Nb2PdSn2 [I4/mmm]
functional: r2SCAN
net spin moment: 0.00 μB per atom

YBiCoO6 [P-1]
functional: r2SCAN+U+rVV10
net spin moment: 0.00 μB per atom

As$_{2}$S$_{2}$Te [R$\bar{3}$m]
functional: r2SCAN+rVV10
net spin moment: 0.00 μB per atom

La$_{2}$Pd$_{2}$S$_{5}$ [Cmcm]
functional: r2SCAN+rVV10
net spin moment: 0.00 μB per atom